DFT results

DFT (PBEsol) gives the (110) Ag5La4Sr surface [P4/mmm] (film 8.0 angstroms in thickness) (remark: doubtful: the cells may differ in a second way, such as a distortion that only some of them made, so their differences needn't come from the stated change) a γ_surf of 0.83 J m-2.
rev-vdW-DF2 predicts that W on the Ta site (site 3 of 3) in V2Ta5C7 [R-3m] (doped with 20% tungsten) has an electronic DOS in a window of about ±0.4 eV centered on the Fermi energy of 0.439 states/eV per atom.
DFT (PBEsol) predicts that PdSr2O4 [Pbam] has a ΔE_f of -1.88 eV/atom.
DFT (PBEsol) gives Al3InAs2Sb2 [Cm] a polycrystalline transverse sound velocity of 2.544 km/s and a Debye temperature Θ_D from the average sound velocity of 280.7 K.
MS0 predicts that S on the Te site (6-fold site) in Nb3Te4 [P6_3/m] (1 in every 16 substituted) (remark: doubtful: it includes the strain energy of another functional's geometry) has a substitutional energy of -0.84 eV.
r2SCAN meta-GGA predicts that a neutral Ba monovacancy in SnBaO3 [R-3] (supercell size: 40 atoms, reference: pure elements) has an energy of formation of 8.37 eV.
rVV10 predicts that an ultrathin sheet of MgPSe3 [R-3] (1L) has a cleavage energy E_cl of 0.32 J m-2.
HSE06 hybrid DFT gives the (100) Hg2MgSe3 surface [Imm2] (film 8.6 angstroms in thickness) an average nearest-neighbor distance of 2.565 angstrom, a film thickness measured between the outermost atomic centers of 6.929 angstrom and a shortest interatomic distance of 2.522 angstrom.
r2SCAN meta-GGA predicts that a neutral Ti vacancy in NaAu3TiTe4 [P-43m] (36-atom cell) (remark: doubtful: the moment doesn't fit the electron count, so bands are partly filled on this k-mesh) has a net spin magnetization integrated over the cell of 1.13 μB and a largest local magnetic moment (spin contribution) of 0.107 μB.
MACE-MPA-0 (machine-learned potential) gives FeNb8 [Fmmm] a shear modulus (VRH average) of 31.00 GPa, a modulus of elasticity (Hill average) of 87.98 GPa, a ν (Hill average) of 0.419, an aggregate compressional wave velocity V_P of 5.130 km/s, a polycrystalline transverse sound velocity of 1.917 km/s and a Debye temperature Θ_D from the average sound velocity of 249.6 K.
rVV10 predicts that S on the I site (site 2 of 5) in NbI5 [P2_1/c] (1 in every 20 substituted) has a substitutional energy of 0.84 eV.
r2SCAN meta-GGA gives the (11-20) GaNiTi4N2 surface [P-6m2] (film 7.4 angstroms in thickness) an average nearest-neighbor distance of 2.137 angstrom, a film thickness measured between the outermost atomic centers of 5.901 angstrom and a shortest interatomic distance of 1.939 angstrom.